Calculated properties

Calculations on XeCl2 in I4/mmm with HSE06+D3 (remark: doubtful: two programs disagree under rVV10) yield a mean distance from the Cl site to its first shell of neighbours of 1.971 Å.